DFT results

monoclinic AcAuN (C2/m) by r2SCAN+rVV10 -> density 11.06 g/cm³, energy above competing phases 108 meV/atom, cohesive energy 5.02 eV/atom
monoclinic potassium chlorate (P2₁/m) by DFT-r2SCAN -> density 2.39 g/cm³, cohesive energy 2.94 eV/atom [measured: density 2.32 g/cm³ (monoclinic)]
BiReO4 (Cmcm) by DFT-PBE -> density 9.25 g/cm³, energy above competing phases 9 meV/atom, cohesive energy 5.27 eV/atom, states at Fermi level 0.19 per eV per atom
tetragonal KReCl₄ (P4/mmm) by DFT-r2SCAN -> density 3.20 g/cm³, energy above competing phases 37 meV/atom, cohesive energy 3.61 eV/atom
tetragonal CdCr₅S₈ (I4̄m2) by DFT-r2SCAN -> density 3.97 g/cm³, energy above competing phases 21 meV/atom, cohesive energy 4.00 eV/atom
tetragonal InGaN₂ (I4̄2d) by DFT-r2SCAN -> density 6.62 g/cm³, energy above competing phases 33 meV/atom, cohesive energy 4.05 eV/atom
cerussite (lead carbonate) (Pnma) by r2SCAN+rVV10 -> density 6.73 g/cm³, energy above competing phases -84 meV/atom, cohesive energy 5.40 eV/atom [measured: density 6.55 g/cm³ (cerussite, from specific gravity), cohesive energy 4.8884 eV per atom (298.15 K, atomisation enthalpy at 298 K)]
Be4Cl3F5 (P1) by DFT-r2SCAN -> density 2.07 g/cm³, energy above competing phases 18 meV/atom, cohesive energy 4.72 eV/atom